Calculated properties

r2SCAN+rVV10 predicts that the Mo(110) surface carrying 10.7 adsorbed fluorine atoms per nm², with no termination before adsorption (cell area 0.84 nm²) (remark: from a provisional projection) has a mean F-Mo ICOHP (added F bonded to 2 Mo) of -2.83 eV and a mean F-Mo bond order ICOBI (added F bonded to 2 Mo) of 0.31.